Simulation summary

SnGe2F8 (C2/m), electrons / HSE06 with spin–orbit coupling / (S²σ/τ)_max at T = 300 K 18 ×10¹⁰ W/(m K² s) / (S²σ/τ)_max at T = 600 K 35 ×10¹⁰ W/(m K² s) / (S²σ/τ)_max at T = 900 K 51 ×10¹⁰ W/(m K² s)
Na3P3O6N3H3·H2O (C2) / r2SCAN meta-GGA / maximum thickness-shear-mode (TSM) coupling coefficient k² 1.1 % / maximum effective transverse piezoelectric coefficient e31,f 0.11 C/m² / maximum piezoelectric energy-harvesting figure of merit (FOM) 0.24 GPa